First-principles data

1. monoclinic GaMn2BiS6 (P2_1/m): hybrid DFT (HSE06) calculated bandgap 0.00 eV
2. hexagonal GaSc3 (P6_3/mmc): DFT (r2SCAN) calculated bandgap 0.00 eV
3. Ca3Pd (Cmcm): DFT (r2SCAN) calculated bandgap 0.00 eV
4. Gd2Y3S6 (C2/m): hybrid DFT (HSE06) calculated bandgap 0.00 eV
5. cubic InAu4La (F-43m): DFT (r2SCAN) calculated bandgap 0.00 eV
6. orthorhombic Ni5ZrO10B2 (Pmc2_1): r2SCAN+U calculated bandgap 1.96 eV
7. triclinic C16H18CuN4O12 (P-1): hybrid DFT (HSE06) calculated bandgap 3.32 eV
8. xanthiosite (Ni3As2O8) (P2_1/c): hybrid DFT (HSE06) calculated bandgap 4.33 eV
9. tetragonal Si2BAs (I-42d): hybrid DFT (HSE06) calculated bandgap 0.63 eV
10. trigonal SrAg2C2O6 (P-3): r2SCAN+rVV10 calculated bandgap 2.64 eV
11. rhombohedral NiSe: hybrid DFT (HSE06) calculated bandgap 0.00 eV
12. γ-UNa2F6: hybrid DFT (HSE06) calculated bandgap 3.63 eV
13. monoclinic AgBaSbSe3 (C2/c): hybrid DFT (HSE06) calculated bandgap 1.73 eV
14. cubic AuNi4Nb (F-43m): DFT (r2SCAN) calculated bandgap 0.00 eV
15. LaPdGa2Al (I-4m2): DFT (r2SCAN) calculated bandgap 0.00 eV
16. Ga2CrSbO8 (Cmmm): r2SCAN+U calculated bandgap 0.30 eV
17. Sc2ZrFe4Si4 (Immm): DFT (r2SCAN) calculated bandgap 0.00 eV
18. monoclinic TcNa3KO5 (C2/m): hybrid DFT (HSE06) calculated bandgap 1.82 eV
19. rhombohedral PaKS2 (R-3m): r2SCAN+rVV10 calculated bandgap 0.00 eV
20. triclinic C19H16ClNO2 (P-1): hybrid DFT (HSE06) calculated bandgap 3.74 eV
21. tetragonal Zn2Pt8As (P4/mmm): DFT (r2SCAN) calculated bandgap 0.00 eV
22. pyrochlore Ir2Pr2O7: hybrid DFT (HSE06) (remark: 4f levels left out) calculated bandgap 0.73 eV
23. triclinic C17H15ClO2S (P-1): hybrid DFT (HSE06) calculated bandgap 4.17 eV
24. cubic IrCeRa2O6 (Fm-3m): DFT (r2SCAN) calculated bandgap 0.00 eV